Computed values

crystal, functional, N-Si bond length within the adsorbate [Å], Si-Cl bond length within the adsorbate [Å]
adsorbed SiClN(C(CH3)(NCH3))(CH3) on the Co/Si-terminated (100) surface of CoSi, rev-vdW-DF2, 2.05, 2.12